Computed values

Formula, Space group, Case, Theory, Magnetic moment [μB per atom]
VSSe, P3m1, -, LDA, 0.18
Ni2AuPb, #225, on the lattice of Ni2AuSn, revPBE, 0.00